DFT results

Within PET-OMAD-S (machine-learned potential), HfW (Fd-3m) is found to have a volume of 18 Å³/atom.